Within HSE06, In5P3S3 (Cm, #8) is found to have a calculated Eg of 1.81 eV. Within HSE06+D3, Mg2ZnSeS2 (Cmc21, #36) is found to have a calculated Eg of 4.00 eV. terbium aluminum phosphide (Tb16AlP15) (Im-3m, #229) was studied in PBEsol, where its heat of formation equals -1.53 eV per atom. Within r2SCAN, dysprosium vanadium oxide (DyVO3) (Pnma, #62) is found to have a heat of formation of -3.33 eV per atom. Within HSE06 (on a learned potential's structures, which DFT didn't relax again where its forces were small, with any size correction from that potential's own relaxations, and in HSE06's lattice), LiTaTeO6 (R3) (ion: Li, by: vacancy, directions: 1) is found to have a HSE06 hybrid-functional diffusion barrier of lithium vacancies along the easiest route of 1.223 eV. The (110) surface plane of AgPS (I-4, #82) was studied in r2SCAN+rVV10, where its γ_surf equals 0.22 J/m². The (01-18) surface plane of vanadium manganese iron silicide (VMnFe4Si2) (R-3m, #166) was studied in r2SCAN, where its γ_surf equals 2.40 J/m². The (10-11) surface plane of Sc17B36Sb (R-3m, #166) was studied in r2SCAN, where its γ_surf equals 2.53 J/m². A neutral vacancy on the In sublattice in La2TlIn intermetallic (P4/mmm, #123) was studied in r2SCAN, where its net moment change per monovacancy (ΔM_vac) equals 0.00 μB. Within r2SCAN, hafnium tungsten oxide (HfW2O8) (C2/c, #15) is found to have a mass per unit volume of 7.96 g/cm3, an energy relative to competing phases of 32 meV atom⁻¹ and a cohesive energy per atom of 6.78 eV per atom. Within r2SCAN, the (102) surface of CaGeN2 (I-42d) is found to have a γ_surf of 1.61 J/m². The (001) surface of CeZr11O24 (Cm) (on: cation) was studied in r2SCAN, where its NH3 adsorption energy at a metal or metalloid cation site equals -1.23 eV.